Simulation summary

When an O vacancy with added N near the interface of amorphous SiO2 on amorphous InGaZnO4 (1.2 Å into the amorphous InGaZnO4 from interface 2) is calculated with HISS (remark: one site in one model; includes a wider rearrangement of the stack; a lower structure may be missing; not checked against measurements), the passivation reaction energy (negative if exothermic) exchanging atoms with N2 molecules (Fermi level at mid-gap of amorphous InGaZnO4) is 2.82 eV and the passivation reaction energy (negative if exothermic) from NH3, releasing 3/2 H2 (Fermi level at mid-gap of amorphous InGaZnO4) is 4.05 eV. We ran harmonic transition-state theory on RPBE//rev-vdW-DF2 on Al–F bond scission on Al-terminated Al₃Ti(110) (*Al(CH₃CH(CH₂)CH₃)F₂ → *Al(CH₃CH(CH₂)CH₃)F + *F) and found that its log10 of the forward rate constant in s⁻¹ (200 °C) is 7.5, its log10 of the forward rate constant in s⁻¹ (300 °C) is 8.5, its log10 of the forward rate constant in s⁻¹ (400 °C) is 9.2, its log10 of the backward rate constant in s⁻¹ (300 °C, per site at unit coverages) is 11.5 and its log10 of the reaction probability per collision from the gas (300 °C) is -0.8. When the reaction Ti(N(CH3)2)3(Cp)* → Ti(N(CH3)2)2(Cp)* + N(CH3)2* on Si-terminated C54-TiSi2(111) is calculated with r²SCAN+rVV10//rev-vdW-DF2 (remark: this method puts whole depositions too far uphill), the reaction energy (each species adsorbed separately) is -1.00 eV. When NO adsorbed on Ru(101̄5) (1.35 nm² surface supercell) is calculated with rev-vdW-DF2, the work function (11.8 per nm²) is 6.41 eV, the mean Bader charge per adsorbate (11.8 per nm²) is -0.40 e, the work function (13.3 per nm²) is 6.28 eV, the mean Bader charge per adsorbate (13.3 per nm²) is -0.39 e, the work function (14.8 per nm²) is 6.23 eV and the mean Bader charge per adsorbate (14.8 per nm²) is -0.39 e. We ran ωB97M-V//r²SCAN+rVV10 on Sn(NMe2)4 adsorbed on hydroxylated monoclinic HfO2(-111), with 2.3 terminal OH and 2.3 bridging OH per nm² (molecular adsorption, coverage 0.76 nm⁻²) (remark: not checked against measurements; at best metastable, as a reacted form is lower in r2SCAN+rVV10) and found that its adsorption energy (negative if bound) is -2.50 eV. When gaseous GeMeI⁻ (doublet, anion of: iodo(methyl)germanium) is calculated with ωB97X-D3(BJ), the Ge-C distance is 2.033 Å, the Ge-I distance is 2.701 Å and the C-Ge-I angle is 93 degrees. When interstitial oxygen in low-density amorphous InGaZnO₄ (5.24 g/cm³) (at a site where it rests at charge 0 as a peroxide ion, with O bonded to Zn at 1.96 Å, Zn at 2.10 Å, In at 2.23 Å, and O bonded to Zn at 2.01 Å, In at 2.32 Å) is calculated with HSE06 (relaxed in HSE06) (remark: a learned potential made the glass; not checked against measurements, and a related check on crystals missed; one site in one model), the transition level below conduction band (0/-1) is 0.66 eV, the transition level below conduction band (-1/-2) is 1.35 eV, the transition level above valence band (0/-2) is 1.73 eV, the transition level above valence band (0/-1) is 2.07 eV and the transition level above valence band (-1/-2) is 1.38 eV. We ran r²SCAN with HSE06 band edges on a germanium-on-barium substitution (GeBa) in tetragonal barium metatitanate in P4mm (remark: the perfect host is probably unstable at 0 K; a further charge may be stable) and found that its highest stable charge is 2 e and its lowest stable charge is 0.00 e. When the reaction O-H* + Mo(NtBu)2(NMe2)2 → O-Mo(NtBu)2(NMe2)* + HNMe2 (Mo(NtBu)2(NMe2)2 = bis(tert-butylimido)bis(dimethylamido)molybdenum) at a full inhibitor layer of trimethoxy(propyl)silane (bound by Si(nPr)(OMe)3 + H* → SiC5H13O2* + CH4O; 2.8 per nm²) on amorphous SiO2 with 4.1 OH per nm² (1.45 nm² cell) is calculated with optB88-vdW//r²SCAN+rVV10 (remark: not checked against measurements; from a constrained structure, not a true saddle; one patch of a glass that a learned potential made; the slab has a lower form), the transition-state energy (relative to the separated reactants) is 4.17 eV and the activation barrier (from the adsorbed state) is 5.28 eV. When (Mg_Al, V_N) defect pair at the 180° domain wall parallel to (101̄0) in hexagonal wurtzite AlN (zigzag IDB*, defect charge +2 e, positions (0.333, 0.667, 0) and (-0.333, 0.333, 0) in fractions of the non-polar parent unit cell, 1 defect/93 Å² of domain wall, wall constrained to stay flat while moving) is calculated with HSE06 on r²SCAN+rVV10 geometries (remark: not checked against measurements; uncorrected for its images' field, which can attract the wall), the highest overall climb for the wall to pass the defect (easier direction) is 3.647 eV and the highest overall climb for the wall to pass the defect (harder direction) is 3.981 eV. We ran HISS on a germanium-vacancy complex (GeC–VC) in cubic diamond (carbon) (spin-polarized, total moment 1 μB at charge state +1 and 2 μB at charge state 0) (remark: such values missed their lab check) and found that its emission width at 0 K (electron capture at charge +1) is 0.17 eV and its emission width at 0 K (hole capture at charge 0) is 0.15 eV. We ran PBE0-D3(BJ)//ωB97X-D3(BJ) on CBr₂⁻ formation by electron attachment to gas-phase CHBr₂ with loss of a neutral hydrogen atom (remark: not checked against measurements) and found that its thermochemical threshold energy at 0 K is 1.80 eV. When gaseous ReBr (name: rhenium monobromide) is calculated with B2GP-PLYP-D3(BJ)//ωB97X-D3(BJ) (remark: a ground state's spin is unsure), the electronic energy of the quintet relative to the septet is 0.05 eV. We ran r²SCAN+rVV10 on one Ti atom on free-standing monolayer h-BN with an isolated B vacancy, rim-substituted by 3 O atoms (remark: not checked against measurements) and found that its barrier to pass through the sheet from where it lands is 1.77 eV. We ran PBEsol + Boltzmann transport with a constant mean free path on Nb5Ga13 in Cmmm (r2SCAN structure, axes c < a < b) (remark: the same calculation in r2SCAN missed its lab check; so anisotropic that a polycrystal's value can lie far from the mean) and found that its apparent carrier density from the size of the mean Hall coefficient at 295 K is 0.865 ×10²² cm⁻³ and its Hall mobility at 295 K per nm of mean free path is 2.59 cm²/(V s). When off-center substitutional Cl at the Ni site in nickel monosilicide (NiSi) in Pnma is calculated with r²SCAN + defect scattering theory (remark: not checked against measurements; a host atom left its site as it relaxed), the residual resistivity in the dilute limit (averaged over directions) is 30.2 μΩ cm per at.%, the residual resistivity in the dilute limit (along a) is 17.3 μΩ cm per at.%, the residual resistivity in the dilute limit (along b) is 30.1 μΩ cm per at.% and the residual resistivity in the dilute limit (along c) is 43.3 μΩ cm per at.%. When Rh(CO)₂⁻ formation by electron attachment to gas-phase RhF(CO)₂ with loss of a neutral fluorine atom is calculated with PBE0-D3(BJ)//ωB97X-D3(BJ) (remark: not checked against measurements), the thermochemical threshold energy at 0 K is 2.29 eV. When CH₃C(CH₂)CH₃* → CH₃C(CH₂)CH₂* + H* on the Al-terminated RuAl(100) surface is calculated with harmonic transition-state theory on optB88-vdW//rev-vdW-DF2 (remark: the same calculation in rev-vdW-DF2 missed its lab check on barriers), the log10 of the forward rate constant in s⁻¹ (200 °C) is 2.5, the log10 of the forward rate constant in s⁻¹ (300 °C) is 4.3, the log10 of the forward rate constant in s⁻¹ (400 °C) is 5.6, the log10 of the backward rate constant in s⁻¹ (300 °C, per site at unit coverages) is 1.4 and the log10 of the reaction probability per collision from the gas (300 °C) is -5.0. When gaseous Al(SiCl3)Cl2 (name: dichloro(trichlorosilyl)aluminium) is calculated with CCSD(T)//ωB97X-D3(BJ) (remark: not checked against measurements), the vertical ionization energy is 10.55 eV, the adiabatic ionization energy (the cation is rearranged) is 9.27 eV, the vertical electron affinity is 0.79 eV, the adiabatic electron affinity is 1.82 eV and the anion vertical detachment energy is 2.89 eV. When the gas-phase reaction Ta(NEt2)5 → Ta(NHEt)(NEt2)4 + C2H4 is calculated with PBE0-D3(BJ), the magnitude of the transition state's imaginary frequency is 841 cm-1, the C-H distance in the transition state (breaking bond) is 1.724 Å, the N-C distance in the transition state (breaking bond) is 1.558 Å and the N-H distance in the transition state (forming bond) is 1.130 Å. When the aqueous half-reaction [CrO3(OH)]⁻ + 2 H2O + 3 H⁺ + 3 e⁻ ⇌ [Cr(OH)4(H2O)2]⁻ is calculated with PBE0-D3(BJ)/SMD//B3LYP-D4 with 12 explicit outer waters (remark: the method's mean absolute error on like measurements is 0.19 V), the standard reduction potential vs SHE is 1.18 V. We ran HSE06 hybrid DFT on a boron–nitrogen divacancy (VB–VN) in h-boron nitride (at the measured lattice, charge -1, spin 1/2, about C2v symmetry, nucleus: B with 3 N at 1.39 to 1.47 Å, 1.39 Å from the atom with the most spin, mean of 2 alike) (remark: in a test radical the isotropic part was over 25% off the all-electron value) and found that its principal ¹¹B hyperfine value (smallest in size) is -1.74 MHz, its principal ¹¹B hyperfine value (middle in size) is -9.76 MHz, its principal ¹¹B hyperfine value (largest in size) is -13.7 MHz and its core-polarization part of the isotropic ¹¹B hyperfine coupling is 1.68 MHz. We ran ωB97M-V//ωB97X-D3(BJ) on the gas-phase fragmentation of SbCl₂⁺ to Cl⁺ and neutral SbCl (remark: not checked against measurements) and found that its dissociation energy at 0 K is 7.88 eV. We ran rev-vdW-DF2 on monolayer PtS₂ on monolayer HfS₂ in antiparallel AbC BaC stacking (site order bottom to top, uppercase = anion, coherently strained layers) (remark: not checked against measurements; sensitive to the choice of valence shells) and found that its energy relative to AbC AcB stacking is 10.18 meV per unit cell and its interlayer spacing between the facing atomic planes is 2.965 Å.